According to r2SCAN+D4, TaI4Br in C2/m has a ΔE_f of -0.64 eV atom⁻¹.